Task: estimate the r2SCAN+rVV10 on rescaled r2SCAN geometries result for boron trapped by the titanium vacancy in Ti2CN (I41/amd) (B coordinated by 1 N and 2 C) (remark: not checked against measurements).
Answer: interstitial B–vacancy binding energy without zero-point correction (positive = attractive) 4.43 eV and B–vacancy binding energy (relative to interstitial B, positive for attraction, with r2SCAN ZPE correction) 4.45 eV

Task: estimate the r2SCAN+rVV10 on rescaled r2SCAN geometries result for boron trapped by the vanadium vacancy in V2AlC (P63/mmc) (boron with 3 C in its first coordination shell) (remark: not checked against measurements).
Answer: interstitial B–vacancy binding energy without zero-point correction (positive = attractive) 1.88 eV and B–vacancy binding energy (relative to interstitial B, positive for attraction, with r2SCAN ZPE correction) 1.86 eV